{"formula": "orthorhombic Fe2Ni3Ru3", "sg": "Pmmm", "case": "uniaxially strained by +2.4% along [010]", "xc": "DFT (PBE)", "theoretical band gap [eV]": 0.00}
{"formula": "hexagonal ordered Sc0.5Al0.5Ti2N", "sg": "P-6m2", "xc": "DFT (PBE)", "theoretical band gap [eV]": 0.00}